Computed values

r2SCAN run on Ta2O5 (Cm) finished: bandgap pressure coefficient αP = 22.6 meV/GPa, computed band gap volume deformation potential = -3.31 eV, computed dE_g^dir/d ln V = -3.41 eV, incompressibility K = 147 GPa
r2SCAN run on Sr2Te3O8 (C2/c) finished: bandgap pressure coefficient αP = -62.4 meV/GPa, computed band gap volume deformation potential = 1.21 eV, computed dE_g^dir/d ln V = 1.19 eV, incompressibility K = 19.4 GPa
r2SCAN run on Ag5In2F12 (C2/m) finished: bandgap pressure coefficient αP = -95.2 meV/GPa, computed band gap volume deformation potential = 2.21 eV, computed dE_g^dir/d ln V = 1.89 eV, incompressibility K = 23.2 GPa
r2SCAN run on Gd(IO3)3 (P2_1/c) finished: bandgap pressure coefficient αP = -33.2 meV/GPa, computed band gap volume deformation potential = 1.10 eV, computed dE_g^dir/d ln V = 0.59 eV, normalized volume derivative of the magnetic moment, (V/M)(dM/dV) = 0.00, incompressibility K = 33.2 GPa